Simulation summary

Within HSE06 hybrid DFT, Au<sub>Al</sub> in yttrium aluminum nitride (YAl<sub>3</sub>N<sub>4</sub>) (Cm) (an ordered alloy, on the 2a site with 4 N neighbours at a mean 1.96 Å) is found to have an Au–N nearest-neighbour bond length for charge -2 of 2.09 Å and a Δr(Au) from the lattice site, q = -2 of 0.63 Å.